At the DFT (r2SCAN) level, Nb5MoB12 (#47) shows a density ρ of 6.95 g cm⁻³, a cohesive energy of 6.90 eV atom⁻¹ and a N(E_F) of 0.34 per eV per atom.
At the TASK level, Be2(NH3)B2N2F4 (#143) shows an excess of the minimum direct energy gap over E_g (DFT, TASK functional) of 0.00 eV.
At the HSE06 with spin-orbit coupling where it matters, at 300 K level, ordered WAs2Te1.5Se0.5 (#6) (carriers: holes) shows a hole density-of-states effective mass (HSE06) of 0.79 mₑ.
At the DFT (r2SCAN) level, the (210) facet of YZn3 (#62) shows a WF of 3.7 eV.
According to DFT (r2SCAN), BaSO3 (R3m) has a magnetization M of 0.0 μ_B/atom.
At the hybrid DFT (HSE06) level, Cs6Ta5ReOCl4F30 (#1) shows a calculated minimum direct band gap of 2.90 eV and a calculated fundamental gap including spin–orbit effects of 2.84 eV.
At the at 0 K, r2SCAN level, KBaInTe2 (#160) shows a max. clamped EO coefficient r_ij of 12.18 pm/V, a max. n³r^S of 185.4 pm/V and a largest clamped electro-optic figure of merit n³r/ε with ε along the field of 15.58 pm/V.
At the r2SCAN+rVV10, from the Fermi surface level, ThRhSn (#189) shows a mean plasma energy ħω_p of 2.16 eV.